Simulation summary

At the r2SCAN+rVV10 level, Si3H8 adsorbed on Si0.5Ge0.5(100)-(2×1), with one Cl on each dimer atom (1.22 nm² cell) (remark: one random arrangement of the alloy) shows a minimum interatomic distance between Si of the adsorbed molecule and Cl of the substrate surface of 3.79 Å.